Task: estimate the DFT (r2SCAN) result for Ca₂Ag₄Zn₃In (No. 115).
Answer: N(EF) 0.43 per eV per atom

Task: estimate the DFT (r2SCAN) result for Ca5Bi3O12 (P-62m).
Answer: N(EF) 0.14 per eV per atom

Task: estimate the DFT (r2SCAN) result for CrPdAl2 (P4/mmm).
Answer: N(EF) 0.25 per eV per atom

Q: What does DFT (r2SCAN) give for MnP-type WP?
A: The N(EF) is 0.37 per eV per atom.

Task: estimate the DFT (r2SCAN) result for ScPt6Cu5 (P2/m).
Answer: N(EF) 0.38 per eV per atom

Q: What does DFT (r2SCAN) give for SrPt₂GaSi (No. 129)?
A: The N(EF) is 0.54 per eV per atom.

Q: What does DFT (r2SCAN) give for Zr2FeZn (P4/mmm)?
A: The N(EF) is 0.72 per eV per atom.

Task: estimate the DFT (r2SCAN) result for Ca₂Rh₅ZnAs₂ (No. 127).
Answer: N(EF) 0.26 per eV per atom

Q: What does DFT (r2SCAN) give for Tm2In (P63/mmc)?
A: The N(EF) is 0.96 per eV per atom.

Task: estimate the DFT (r2SCAN) result for Mg₆Pt (No. 63).
Answer: N(EF) 0.36 per eV per atom

Q: What does r²SCAN+rVV10 give for Tl₃Se₂S (No. 71)?
A: The N(EF) is 0.38 per eV per atom.

Task: estimate the DFT (r2SCAN) result for Mg2In6Sn (C2/m).
Answer: N(EF) 0.43 per eV per atom

Task: estimate the DFT (r2SCAN) result for ErNiAl₂ (No. 63).
Answer: N(EF) 0.39 per eV per atom

Q: What does DFT (r2SCAN) give for HoRu₂Si₂ (No. 139)?
A: The N(EF) is 0.42 per eV per atom.

Q: What does DFT (r2SCAN) give for Nb4ZnC3 (P63/mmc)?
A: The N(EF) is 0.16 per eV per atom.

Q: What does DFT (r2SCAN) give for PtAg₃ (No. 187)?
A: The N(EF) is 0.33 per eV per atom.

Q: What does DFT (r2SCAN) give for Ni₂IrInB (No. 123)?
A: The N(EF) is 0.43 per eV per atom.

Q: What does DFT (r2SCAN) give for YAuP₂ (No. 129)?
A: The N(EF) is 0.21 per eV per atom.

Q: What does DFT (r2SCAN) give for La₂Zn₂In (No. 127)?
A: The N(EF) is 0.85 per eV per atom.

Q: What does DFT (r2SCAN) give for TiRhCuIn (No. 216)?
A: The N(EF) is 0.78 per eV per atom.

Task: estimate the DFT (r2SCAN) result for Ta₄Pd₂N (No. 227).
Answer: N(EF) 0.53 per eV per atom

Task: estimate the DFT (r2SCAN) result for Li₃PaU₂Se₆ (No. 12).
Answer: N(EF) 0.41 per eV per atom

Task: estimate the DFT (r2SCAN) result for Hf2AuZn2 (P4/mbm).
Answer: N(EF) 0.47 per eV per atom

Q: What does DFT (r2SCAN) give for Sr2Ir3PdSb4 (P-4m2)?
A: The N(EF) is 0.49 per eV per atom.

Task: estimate the DFT (r2SCAN) result for Eu₄MgTi₃O₁₂ (No. 2).
Answer: N(EF) 1.01 per eV per atom

Q: What does DFT (r2SCAN) give for Y₂Ru₄Ge₃P (No. 99)?
A: The N(EF) is 0.43 per eV per atom.

Task: estimate the DFT (r2SCAN) result for BaLaIrO₆ (No. 149).
Answer: N(EF) 0.59 per eV per atom

Task: estimate the DFT (r2SCAN) result for SrNiCu₂ (No. 166).
Answer: N(EF) 0.46 per eV per atom

Task: estimate the DFT (r2SCAN) result for La₂Ir₃ZnAs₄ (No. 115).
Answer: N(EF) 0.38 per eV per atom

Task: estimate the r²SCAN+rVV10 result for La2CoInBi (P4/mmm).
Answer: N(EF) 0.46 per eV per atom

Q: What does DFT (r2SCAN) give for Pd₈AgAs₂ (No. 8)?
A: The N(EF) is 0.43 per eV per atom.

Q: What does DFT (r2SCAN) give for Sc₃CuAg₂ (No. 123)?
A: The N(EF) is 0.67 per eV per atom.